With r2SCAN with HSE06 band edges, we obtain for the point defect Cu_{i} in tetragonal platinous sulfide (under the most favorable growth conditions for the defect) a formation energy (charge +1, Fermi level at VBM) of 0.40 eV and a formation energy (charge 0, Fermi level at VBM) of 2.03 eV.

Calculations on the point defect Ca_{i} in tetragonal calcium wolframate in #88 (under the most favorable growth conditions for the defect) with r2SCAN with HSE06 band edges (remark: further charges may be stable) yield a formation energy (charge +2, Fermi level at VBM) of -3.39 eV, a formation energy (charge +1, Fermi level at VBM) of 0.48 eV and a formation energy (charge 0, Fermi level at VBM) of 5.03 eV.

With r2SCAN with HSE06 band edges, we obtain for the point defect F_{O} in huntite-type neodymium gallium borate (9e (0.85, 0, 0.5), under optimal growth conditions for forming this defect) (remark: further charges may be stable) a formation energy (charge +1, Fermi level at VBM) of -2.42 eV, a formation energy (charge 0, Fermi level at VBM) of 3.41 eV and a formation energy (charge -1, Fermi level at VBM) of 7.82 eV.

With r2SCAN with HSE06 band edges, we obtain for the point defect La_{Ag} in tetragonal LaAgOTe in #129 (under the most favorable growth conditions for the defect) a formation energy (charge -4, Fermi level at VBM) of 11.89 eV.